compound; case; method; remark; result
clean TiN(100); "reaction C4H4N* + H2 → pyrrole + H* at a full inhibitor layer of pyrrole (bound by pyrrole → C4H4N* + ½ H2; 3.9 per nm²), in-plane cell area 1.78 nm²"; r2SCAN+rVV10; -; "H-N distance at the transition state (a bond that the reaction forms) 1.92 Å; H-H distance at the transition state (a bond that the reaction breaks) 0.77 Å; N-Ti distance at the transition state (a bond that the reaction breaks) 2.78 Å; C-Ti distance at the transition state (a bond that the reaction breaks) 2.59 Å; lower bound on the transition state's imaginary frequency 94 cm-1; zero-point correction to the transition-state energy (relative to the separated reactants) 0.13 eV"
bare cubic TaN(100), distorted; "reaction BuSH → SBu* + H* (by S-H scission, with the H going to the surface's N; BuSH = butanethiol), 1.54 nm² cell"; r2SCAN+rVV10; "a structure isn't fully relaxed; the ideal slab's distortion is peculiar to this cell"; "H-N distance at the transition state (a bond that the reaction forms) 1.49 Å; S-H distance at the transition state (a bond that the reaction breaks) 1.54 Å; lower bound on the transition state's imaginary frequency 872 cm-1"